Within HSE, a (10-10) slab of Y3CuAl3Ge2 in P-62m, No. 189 (thickness t = 6.0 Å) is found to have a calculated E_gap of 0.00 eV. Hf substituting for Nb in A15 Nb3Sn in Pm-3n (1 in 24) was studied in OFR2 (remark: doubtful: it includes the strain energy of another functional's geometry), where its substitution energy E_sub equals 0.04 eV. Cd at the Ca position in CaPtSiGe2 in I4mm, No. 107 (site fraction 1/5) was studied in HISS, where its average DOS within approximately ±0.4 eV of the Fermi level equals 0.239 states/eV per atom. Within r²SCAN, a (110) slab of Ba3LaS4 in P2/c, No. 13 (thickness t = 11.1 Å) is found to have an E_surf of 0.62 J m-2.